Computed values

| compound | case | method | remark | initial-state contribution to the O 1s binding energy shift from the average over O atoms in the defect-free film [eV] | defect-induced initial-state shift in the O 1s binding energy of the same atom [eV] |
|---|---|---|---|---|---|
| a-InGaZnO4 (low density, 5.53 g/cc) | O atom (bonded to 1 In, 1 Ga and 1 Zn; to 1 In, 1 Ga and 2 Zn without the defect; 3.26 Å from the defect) at an O vacancy (charge +2; the missing O was bonded to 1 In, 1 Ga and 2 Zn; nearest metals Zn at 1.5 Å, Ga at 2.3 Å, In at 2.4 Å, Ga at 3.2 Å and Zn at 3.3 Å) | r2SCAN | not checked against measurements; a learned potential made the glass; without the cell's charged background, about 0.2 eV higher per unit of positive charge; with the core hole its sign may differ | -0.03 | -0.22 |
| amorphous Ga-Zn oxide (Ga:Zn = 2:1) | O atom (bonded to 2 Ga and 2 Zn; 3.88 Å from the defect) at interstitial H (charge -1; as a hydroxyl; nearest metals Ga at 2.4 Å, Zn at 2.5 Å, Zn at 2.7 Å, Ga at 3.2 Å and Ga at 3.2 Å) | r2SCAN | not checked against measurements; a learned potential made the glass; metals trap two of the electrons; without the cell's charged background, about 0.2 eV higher per unit of positive charge; with the core hole its sign may differ | -0.26 | -0.12 |